We ran r2SCAN on AuIn5Se8 [F-43m] and found that its formation energy from the elements is -0.6 eV/atom.
When Ba2CoNiSe4 [P4mm] is calculated with SevenNet-l3i5 (machine-learned potential), the formation energy from the elements is -1.1 eV/atom.
When Ca2ZrSnO6 [Amm2] is calculated with PBEsol, the formation energy from the elements is -2.8 eV/atom.
When PtMnFeO4 [Imma] is calculated with PBE+U, the formation energy from the elements is -1.5 eV/atom.
We ran PBE on Co3Fe2Pd [P3m1] and found that its formation energy from the elements is 0.1 eV/atom.
When PbTe5Zn4 [R3m] is calculated with PET-OMAD-S+D3(BJ) (machine-learned potential), the formation energy from the elements is -0.2 eV/atom.
We ran PBEsol on ordered Sn1.5Ge0.5C [Pm] (remark: doubtful: it includes the strain energy of another functional's geometry) and found that its formation energy from the elements is 0.7 eV/atom.
When C4Si3Zr [Pmm2] is calculated with PET-OMat-S (machine-learned potential) (remark: doubtful: it includes the strain energy of another functional's geometry), the formation energy from the elements is 0.6 eV/atom.
When BiLi2PPb [P4mm] is calculated with PET-MAD-S 1.6 (machine-learned potential), the formation energy from the elements is -0.2 eV/atom.
We ran SevenNet-0 (machine-learned potential) on CHf4N3 [R-3m] and found that its formation energy from the elements is -1.6 eV/atom.
When Ni5Pd2 [C2/m] (ferromagnetic configuration) is calculated with AM05, the formation energy from the elements is 0.0 eV/atom.
We ran PBE on Bi3Se2Ta3Te4 [P3m1] (remark: doubtful: it includes the strain energy of another functional's geometry) and found that its formation energy from the elements is 0.0 eV/atom.
When Ga2Pt [P4/mmm] is calculated with SevenNet-l3i5 (machine-learned potential), the formation energy from the elements is -0.4 eV/atom.
We ran SevenNet-0 (machine-learned potential) on ordered Al0.25Sc0.5In0.25N [P4/mmm] and found that its formation energy from the elements is -1.1 eV/atom.
When CrTiNbN3 [P-3m1] (P-3m1 order with 33% unlike pairs) is calculated with PET-OMat-S (machine-learned potential), the formation energy from the elements is -1.1 eV/atom.
We ran PET-OMAD-S (machine-learned potential) on AlGaBi2 [P4/mmm] and found that its formation energy from the elements is 0.2 eV/atom.
When Ti4C2Ge [R3m] is calculated with LDA (remark: doubtful: it includes the strain energy of another functional's geometry), the formation energy from the elements is -0.3 eV/atom.
We ran SevenNet-0+D3(BJ) (machine-learned potential) on ordered AlTe0.25Se0.25S0.5 [P3m1] and found that its formation energy from the elements is -0.6 eV/atom.
When C3Ge3Pb4Zr2 [P3m1] is calculated with r2SCAN, the formation energy from the elements is 0.6 eV/atom.
When ordered Cs0.5K0.5GeCl3 [P4/mmm] is calculated with MACE-MPA-0 (machine-learned potential), the formation energy from the elements is -1.4 eV/atom.
When HgOSiSn [R3m] is calculated with r2SCAN, the formation energy from the elements is -0.2 eV/atom.
When Al11RuTa4 [C222] is calculated with PBE (remark: doubtful: it includes the strain energy of another functional's geometry), the formation energy from the elements is -0.3 eV/atom.
When MgHf2Ti [Pmm2] is calculated with PBE (remark: doubtful: it includes the strain energy of another functional's geometry), the formation energy from the elements is 0.2 eV/atom.
When a sheet of InSe is calculated with r2SCAN, the formation energy from the elements is -0.7 eV/atom.